Task: estimate the optB86b-vdW result for Au6In5Bi intermetallic (No. 155).
Answer: density of electronic states g(E) within roughly 0.4 eV on either side of the Fermi level 0.376 states/eV per atom

Task: estimate the r²SCAN+SOC result for Ir3Rh3Pt2Al8 intermetallic (No. 42) (Fmm2-type order, 57% pairs of dissimilar atoms).
Answer: density of electronic states g(E) within roughly 0.4 eV on either side of the Fermi level 0.261 states/eV per atom